First-principles data

intermetallic Y3Mg3Ag2 (P-62m, no. 189) by r2SCAN -> 11 component of the elastic stiffness tensor in Voigt notation 73.8 GPa, 12 component of the elastic stiffness tensor in Voigt notation 45.5 GPa, 13 component of the elastic stiffness tensor in Voigt notation 44.6 GPa, 33 component of the elastic stiffness tensor in Voigt notation 65.5 GPa, 44 component of the elastic stiffness tensor in Voigt notation 9.7 GPa
MnO(PO4) (C2/c, no. 15) by r²SCAN+U -> 44 component of the elastic stiffness tensor in Voigt notation 41.7 GPa, 55 component of the elastic stiffness tensor in Voigt notation 115 GPa, 66 component of the elastic stiffness tensor in Voigt notation 70.9 GPa, 15 component of the elastic stiffness tensor in Voigt notation -89.6 GPa, 25 component of the elastic stiffness tensor in Voigt notation -0.8 GPa, 35 component of the elastic stiffness tensor in Voigt notation 16.6 GPa